Computed values

Y$_{3}$PBi$_{2}$(10-10) slab in P-3m1, film 7.3 angstroms in thickness by PET-OMAD-S (machine-learned potential) => γ$_{surf}$ 1.14 J m⁻²
RuZn$_{4}$ in I4/m by MACE-MPA-0 (machine-learned potential) => atomic volume 14.1 Å³/atom
LaTa$_{2}$Ru$_{3}$(110) slab in P4/mmm, film 4.4 angstroms in thickness by r2SCAN meta-GGA (remark: doubtful) => DOS near E$_{F}$ (about ±0.2 eV) 0.763 states/eV per atom
AlB2-type ScB$_{2}$, point defect Mg$_{\mathrm{Sc}}$, 1 of 8 replaced by HSE06 hybrid DFT => DOS near E$_{F}$ (about ±0.4 eV) 0.213 states/eV per atom
Hf$_{5}$RuRh$_{4}$, film with its surfaces parallel to the (110) planes, approximately 9 Å thick, with Cu on the outermost Rh sites by GGA-PBEsol => WF 4.01 eV
AlNbO$_{4}$ in I4$_{1}$md, point defect Cd$_{\mathrm{Al}}$, 1 of 6 replaced by r2SCAN0 (remark: doubtful: the cell isn't fully relaxed) => computed maximum bandgap in the neighbourhood of the Fermi energy 3.558 eV, computed energy separation between the highest filled and lowest empty states 3.558 eV, total spin moment m$_{s}$ of the cell 1 μ_B, maximum spin magnetic moment on a single atom 0.854 μ_B
Hf$_{2}$TiTe$_{6}$ in C2/m by rVV10 => DOS near E$_{F}$ (about ±0.2 eV) 0.346 states/eV per atom, VRH shear modulus G 12.24 GPa, VRH Young's modulus 31.99 GPa, Voigt-Reuss-Hill Poisson ratio ν$_{VRH}$ 0.306
SnSi$_{7}$C$_{8}$ in C2, point defect B$_{\mathrm{C}}$ (site 1 of 4), 1 of 24 replaced by r2SCAN+D3(BJ)-ATM (remark: doubtful: the cell isn't fully relaxed) => computed maximum bandgap in the neighbourhood of the Fermi energy 1.423 eV, computed energy separation between the highest filled and lowest empty states 0.000 eV